orthorhombic AsNV3 in Cmcm / HSEsol / computed electronic band gap 0.0 eV; vs expt.: band gap = 0 eV (filled Re3B type, a metal, no gap)
trigonal Pt2Si in P31m / LDA / average DOS within approximately ±0.4 eV of the Fermi level 0.217 states/eV per atom
Ti3Ir2NiGa2Si in Amm2 / r2SCAN / ΔHf -0.8 eV per atom
orthorhombic AuNb in Cmme, (100) facet, 3.6 Å thin film / r2SCAN / average DOS within approximately ±0.2 eV of the Fermi level 0.714 states/eV per atom
monoclinic Cl2PtS2 in C2/m, 2D sheet, 3 ML / r2SCAN+rVV10 / computed smallest direct gap 0.878 eV
tetragonal Ir3NbSi2 in P4/mmm / GAM / computed electronic band gap 0.0 eV
monoclinic Ag2AuIn2Pd2 in C2/m, neutral Pd-on-Au antisite defect (Pd(Au)), 28-atom host supercell, chemical potentials taken from the elemental phases / r2SCAN / defect formation energy -0.4 eV
tetragonal Ca2Rh in I4/mcm, (101) facet, 11.5 Å thin film / r2SCAN+SOC / average DOS within approximately ±0.2 eV of the Fermi level 0.591 states/eV per atom
monoclinic Ge4Se3SnTe2 in Cm, neutral Te-on-Ge antisite defect (Te(Ge)) (site 4 of 4), 30-atom host supercell, chemical potentials taken from the elemental phases / OFR2 (remark: doubtful: it includes the strain energy of another functional's geometry) / defect formation energy 1.3 eV
PtSc2Sn, (110) thin film, approximately 9 Å thick, indexed in the ordered unit cell, with Zr on the outermost Sc sites / MS-B86bl / vacuum work function 3.7 eV
AlB2N2P in I-4m2, Sn substituting for Al, 11.1% Sn / rev-vdW-DF2 / computed maximum bandgap in the neighbourhood of the Fermi energy 1.103 eV / computed ε(lowest unoccupied) − ε(highest occupied) 0.000 eV
hexagonal CuSb3Zr5 in P63/mcm, substitutional Li impurity at the Cu site (Li(Cu)), 1 in every 4 substituted / SevenNet-0 (machine-learned potential) / energy of substitution 0.5 eV